DFT results

crystal  case  method  shortest Si-Rh distance (adsorbate Si, surface Rh) [Å]  Si–H bond length in the adsorbate [Å]
SiH adsorbed on SiCl-precovered Rh(111) with 7.0 SiCl per nm²  supercell area of 1.01 nm²  rev-vdW-DF2  2.28  1.50